Task: estimate the HSE06 hybrid DFT result for SiGe3N4O2 (space group P1, no. 1) (+3% (001) biaxial strain) (remark: doubtful: two programs disagree under PBEsol).
Answer: strain energy E_s 18.23 meV per atom

Q: What does MACE-MPA-0 (machine-learned potential) give for intermetallic TiNi5Cu2 (space group I4/mmm, no. 139) (-1.6% (001) biaxial strain)?
A: The strain energy E_s is 3.680 meV per atom and the mean in-plane stress (negative in compression) is -3.337 GPa.

Task: estimate the MACE-MPA-0 (machine-learned potential) result for Sc5PSe4 (space group I4/m) (+1.6% uniaxial strain along [100]).
Answer: strain energy E_s 1.855 meV per atom and uniaxial stress σ (positive in tension) 1.787 GPa

Q: What does SevenNet-0 (machine-learned potential) give for intermetallic TaNi7 (space group Fm-3m, no. 225) ([110] axis strained uniaxially by +3%)?
A: The strain energy E_s is 4.678 meV per atom and the uniaxial stress σ (positive in tension) is 4.035 GPa.

Q: What does CHGNet 0.3.0 (machine-learned potential) give for L12-ordered CrPt3 (+3% (110) biaxial strain)?
A: The strain energy E_s is 15.60 meV per atom and the mean in-plane stress (negative in compression) is 5.829 GPa.

Task: estimate the PET-MAD-S 1.6 (machine-learned potential) result for intermetallic PdSn (space group Pnma, no. 62) ([100] axis strained uniaxially by -0.75%).
Answer: strain energy E_s 0.194 meV per atom and uniaxial stress σ (positive in tension) -0.419 GPa

Q: What does PET-OMAD-S (machine-learned potential) give for the copper indium telluride CuInTe2 (space group Pmn21, no. 31) (+3% (001) biaxial strain)?
A: The strain energy E_s is 6.597 meV per atom and the mean in-plane stress (negative in compression) is 1.183 GPa.

Task: estimate the PET-OMAD-S (machine-learned potential) result for C15 ZrCr2 (space group Fd-3m, no. 227) (+3% (111) biaxial strain).
Answer: strain energy E_s 12.44 meV per atom and mean in-plane stress (negative in compression) 4.994 GPa